Simulation summary

a-SiO₂ (4.1 OH/nm²), C atom (in C2H5Ga; bonded to 2 H, C and Ga) of the adsorbed product of the step O-H* + O-GaEt2* → (O)2GaEt* + C2H6 (earlier: GaEt3 binds at O-H and loses Et as C2H6), coverage 0.69 per nm² by r2SCAN ΔSCF on r2SCAN+rVV10 geometries (remark: not checked against measurements; one small patch, and a learned potential made the glass; the surface is metastable, as it has a lower form; the product may have lower forms) → core-level C 1s binding-energy shift (relative to C bonded to 2 H, C and Ga in gaseous GaEt3) 1.02 eV, initial-state part of the C 1s shift (relative to C bonded to 2 H, C and Ga in gaseous GaEt3) 1.52 eV, final-state (screening) part of the C 1s shift (relative to C bonded to 2 H, C and Ga in gaseous GaEt3) -0.50 eV